{"compound": "AgGe2As3(110)", "space_group": "Cc", "system": "Ag termination above As and, on the other side, As termination above Ag", "method": "DFT (r2SCAN)", "averaged surface energy E_surf [J/m2]": 0.64, "mean tensile surface stress averaged over in-plane directions [N/m]": -0.1}
{"compound": "Zn3BeS4", "space_group": "I-42m", "system": "S vacancy hopping, ion charge: -2, path: the easiest that leads in all three directions", "method": "r2SCAN on a learned potential's paths", "migration barrier E_m for 3D percolation [eV]": 1.80}
{"compound": "LaSiAs3", "space_group": "Pna21", "system": "(010) surface, ending in As over Si2As, from the bulk band edges", "method": "DFT (r2SCAN)", "E_vac − E_CBM [eV]": 5.2}
{"compound": "Y3ScO6", "space_group": "R-3", "system": "Mg at the Sc position, site 3a at 0 0 0", "method": "r2SCAN with HSE06 band edges", "ZPL energy for electron capture by the 0 charge state [eV]": 5.16, "relaxation energy E_rel (electron capture, initial charge 0) [eV]": 1.13, "average phonon energy for electron capture in charge state 0 [meV]": 56, "lower-bound estimate of the Huang–Rhys parameter S for electron trapping in charge state 0": 20.4, "classical activation energy for non-radiative electron capture by a centre of charge 0 [eV]": 3.58, "peak emission energy E_em for electron capture at charge 0 (if radiative) [eV]": 4.03}
{"compound": "calcium diselenite (CaSe2O5)", "space_group": "Pbca", "system": "La at the Ca position", "method": "r2SCAN with HSE06 band edges", "remark": "further charges may be stable", "ZPL (h⁺ capture at q = 0) [eV]": 2.73, "structural relaxation energy after a defect of charge 0 captures a hole [eV]": 1.88, "mean phonon energy ħω for hole capture at q = 0 [meV]": 38, "lower-bound estimate of the Huang–Rhys parameter S for hole trapping in charge state 0": 49.5, "classical barrier for nonradiative hole capture in charge state 0 [eV]": 0.10, "emission peak energy for radiative hole capture in charge state 0 [eV]": 0.85}
{"compound": "AgInAl4Se8(001)", "space_group": "C2", "system": "AlSe termination above Se, from the bulk band edges", "method": "r2SCAN+rVV10", "E_vac − E_CBM [eV]": 4.4}
{"compound": "BaSi4O9", "space_group": "P-6c2", "system": "neutral Ba vacancy, Ba-rich", "method": "DFT (r2SCAN)", "energy of formation [eV]": 11.2}
{"compound": "CrB-type HfNi(021)", "system": "Ni termination above Ni and, on the other side, Hf termination above Hf", "method": "DFT (r2SCAN)", "averaged surface energy E_surf [J/m2]": 2.48, "mean tensile surface stress averaged over in-plane directions [N/m]": 1.0}